DFT results

short-circuited NiAl/KNbO3/NiAl (001) heterostructure with Ni-terminated NiAl and with KNbO3 in the tetragonal P4mm phase, 17-cation-layer film, KO termination, CsCl-structured NiAl strained to the film lattice, abrupt monodomain model by RPBE on r²SCAN+rVV10 geometries (remark: the same calculation in HSE06 missed its lab check; a band edge is near the Fermi level in r2SCAN+rVV10, so carriers may spill into the film) => electron barrier height for polarization directed away from the interface 0.77 eV, Schottky barrier for electrons Φ_Bn (P toward the contact) -0.01 eV, depth of the valence-band maximum below the electrode Fermi level (P away from the interface) 0.87 eV, depth of the valence-band maximum below the electrode Fermi level (P toward the interface) 1.64 eV
Pca21 ZrO2(001) capacitor with VO2-terminated SrVO3(001) electrodes under short-circuit boundary conditions, 8 cation planes thick, cubic perovskite SrVO3 strained to fit the film, abrupt single-domain model, polarization counted from cubic fluorite by PBEsol on r²SCAN+rVV10 geometries (remark: the same calculation in HSE06 missed its lab check; the electrode is strained by up to 6.3%; an electrode reconstructed; sensitive to spin) => electron barrier height for polarization directed away from the interface 1.04 eV, Schottky barrier for electrons Φ_Bn (P toward the contact) 2.11 eV, depth of the valence-band maximum below the electrode Fermi level (P away from the interface) 2.82 eV, depth of the valence-band maximum below the electrode Fermi level (P toward the interface) 1.75 eV